Computed values

compound	symmetry	case	method	remark	formation energy [eV]
cubic intermetallic Sr2Ca6IrPd	Fm-3m	Sr_{Ca}^× center, 40-atom simulation cell, with respect to the elemental phases	DFT-PBEsol	-	0.16
AsS	C2/m	neutral F interstitial, 36-atom cell, As-rich	OFR2	doubtful: it includes the strain energy of another functional's geometry	-2.38
Ti6Cu5Al	P4mm	neutral Al-on-Ti antisite (site 5 of 6), 48-atom cell, from the pure elements	DFT-r2SCAN	-	-0.08
monoclinic NbMo3S7Se	Cm	v_{Mo}^× center (next to 6 S), 24-atom simulation cell, with respect to the elemental phases	rVV10	doubtful: the cell, or its vacuum, may be too small for this result	4.63